First-principles data

## gas-phase silylation CoCp(CO)2 + SiH4 → Co(SiH3)(CO)2 + CpH
ωB97X-D3(BJ) results
newly formed H–C bond distance in product 2: 1.11 Å
H–C Mayer bond order in the second product (new bond): 0.92

## TiI₂(ads) on TiN(100) with N/Ti termination
rev-vdW-DF2 results
shortest Ti-N distance (adsorbate Ti, surface N): 1.89 Å
shortest Ti(adsorbate)–Ti(surface) bond length: 2.97 Å
shortest I-Ti distance (adsorbate I, surface Ti): 3.03 Å
Ti–I bond length in the adsorbate: 2.65 Å

## scandium-doped tetragonal HfO₂ (space group P42/nmc) with Sc on 6.25% of its cation sites and compensating vacancies on 1.56% of its O sites, Hf₃₀Sc₂O₆₃ SQS supercell, one configuration, matched to the polar phase's (111) plane at -1% biaxial strain, own lowest-energy orientation
PBEsol results
remark: the same calculation in r2SCAN+rVV10 missed its lab check; the tetragonal cell is distorted, and is tetragonal only on average
tr(ε^S)/3 (static, relative): 33.2
out-of-plane static permittivity at fixed strain, fourfold axis about 55° from the film normal: 33.0
smallest principal component of the clamped static dielectric tensor: 20.8
middle eigenvalue of the static dielectric tensor at fixed strain: 36.6
maximum principal static dielectric constant, strain-clamped: 42.3

## amorphous SiO₂ with a surface OH concentration of 4.1 × 10¹⁴ cm⁻², etch step (*O)2SiF2 + NH3(g) → (*O)SiF2(NH2) + *OH (NH3 breaking the Si-O back bond; once the site has reacted with 1 HF), Si site with initial bond lengths Si-F 1.57, 1.58 Å and Si-O 1.59, 1.61 Å, breaking the 1.59 Å bond, 1.45 nm² cell
r²SCAN+rVV10 results
remark: one patch of a glass that a learned potential made; one site of one small amorphous model; other bonds change too; the surface is metastable, as it has a lower form
vibrational zero-point correction to the product energy with respect to the infinitely separated reactants: 0.08 eV

## bare (0001) surface of α-Al₂O₃, surface Al atom (bonded to 3 O, and to N of the adsorbate; 0.4 Å above the adsorbate-free surface's top heavy atom) beside reacted SiH3(NiPr2) (split into C6H16NSi (on Al and O) and H (on Al)), areal coverage of 0.73 per square nanometer
r²SCAN ΔSCF on r²SCAN+rVV10 geometries results
remark: its lab check passed, but had no case like this; its calibration, in a metal, may not carry over; other products may be lower
BE(Al 2p3/2) relative to E_vac of the surface prior to adsorption (single-line experimental calibration): 78.96 eV

## the reaction RuO3* → RuO2* + O* on Ru(0001) precovered with 9.8 O per nm², 1.02 nm² cell
harmonic transition-state theory on RPBE//rev-vdW-DF2 results
remark: any barrier to entering the layer is left out
log₁₀ of the reaction probability per gas-surface collision at 300 °C, without blocking by the layer: 0.0

## the reaction NH3* + O* → NH2* + OH* on Mo(321)
harmonic transition-state theory on RPBE//rev-vdW-DF2 results
remark: a lower minimum lies just before the saddle
log10 of the forward rate coefficient in s⁻¹ per surface site at 200 °C, for unit coverages of the reactants: 7.0
log10 of the forward rate coefficient in s⁻¹ per surface site at 300 °C, for unit coverages of the reactants: 7.8
log10 of the forward rate coefficient in s⁻¹ per surface site at 400 °C, for unit coverages of the reactants: 8.5

## gas-phase dissociative ionization e⁻ + P(tBu)Cl2 → PCl2 + tBu⁺ + 2 e⁻
CCSD(T)//ωB97X-D3(BJ) results
remark: not checked against measurements
0 K thermochemical threshold energy: 9.65 eV

## reaction Ru(dmbd)* → Ru(CH3C(CH2)C(CH2)CH2)* + H* on Al-terminated RuAl(100), dmbd: 2,3-dimethylbutadiene
RPBE//rev-vdW-DF2 results
remark: this method puts whole depositions too far uphill
ΔEr (each adsorbed species calculated separately): 0.51 eV

## bcc Mo(110) metal-to-metal contact with an interfacial layer of melt-quenched Ti₂ON, ca. 10 Å thick, lowest-E of 3 small models, layers in order from the bottom up, parallel close-packed rows
PBEsol + Landauer transport results
remark: the same calculation in r2SCAN missed its lab check on sharp joins of pure metals; a learned potential made the glass; its magnetic state is unsure
area-normalized resistance: 3.77 fΩ m²
average electron reflection coefficient: 81.8 %
Landauer conductance per unit area: 0.2172 ×10¹⁵ S/m²

## oxygen vacancy in 1:3:2 amorphous In-Ga-Zn oxide (In:Ga:Zn cation ratio), realization no. 7 of the 168-atom cell
HSE06 (relaxed in HSE06) + transition-state theory with r²SCAN prefactors results
remark: a learned potential made the glass; not checked against measurements; the highest saddle's energy is only estimated
activation energy of the defect diffusion coefficient, charge +2, 100–400 °C: 1.33 eV
log10 of the frequency factor D0 for diffusion in cm²/s, charge +2, 100–400 °C: -1.3

## SiMe3(NMe2) adsorbed on bare Si(100), with buckled dimers (p(2×2)), non-dissociative adsorption, θ = 0.85 nm⁻²
r²SCAN+rVV10 results
remark: this method missed its lab check
E_slab+ads − E_slab − E_ads,free: -1.70 eV

## dissociative ionization of gaseous Mg(OH)₂ by electron impact to give Mg(OH) + OH⁺ + 2 e⁻
CCSD(T)//ωB97X-D3(BJ) results
remark: not checked against measurements
0 K thermochemical threshold energy: 17.66 eV

## hydroxylated m-ZrO₂(-111) slab carrying 4.5 bridging OH per nm², reaction O-H* + Ru(tmm)(CO)3 → O-Ru(CO)3(tmm·H)* (Ru(tmm)(CO)3 = tricarbonyl(trimethylenemethane)ruthenium) at a full inhibitor layer of bis(dimethylamino)dimethylsilane (bound by SiMe2(NMe2)2 + H* → SiC4H12N* + C2H7N; 2.3 per nm²), 1.33 nm² supercell, gas pressure 10 Pa
transition-state theory on optB88-vdW//r²SCAN+rVV10 results
remark: not checked against measurements; from a constrained structure, not a true saddle; other bonds change too; the reference layer relaxed to a lower form; with estimated vibrations
Arrhenius Ea of the reaction from the adsorbed state at 250 °C: 4.56 eV
common logarithm of the forward reaction rate coefficient (per second, from the adsorbed state) at 250 °C: -30.7
lg of the reactive collision probability at the surface at 250 °C: -44.6

## amorphous In-Ga-Zn-O (In:Ga:Zn = 1:1:4), Ga atom (neighbours O at 1.84, 1.84 and 1.87 Å; H at 1.61 Å; nearest metal Zn at 3.19 Å; 1.61 Å from the defect) at an O vacancy holding two H (charge 0; as two H on metals; the missing O was bonded to 2 Ga and 1 Zn; nearest metals Zn at 1.9 Å, Ga at 1.9 Å, Ga at 2.1 Å, Ga at 3.0 Å and Ga at 3.1 Å)
LAK ΔSCF on r²SCAN geometries results
remark: not checked against measurements; a learned potential made the glass; includes a lasting rearrangement of the glass
Ga 2p core-level binding energy shift relative to the Ga average in the defect-free film: -0.15 eV

## aqueous conversion of [Cu(CH2N5)(H2O)5]⁺ (octahedral, doublet, ligand bound by 1 ring N) to [Cu(CH2N5)(H2O)4]⁺ (square pyramidal, doublet, ligand bound by 1 ring N), balanced by liquid water; ligand, in any protonation state: 5-aminotetrazolate
PBE0-D3(BJ)/SMD//B3LYP-D4 with no outer waters results
remark: not checked against measurements
standard free energy change ΔG° at 25 °C: -2.1 kJ/mol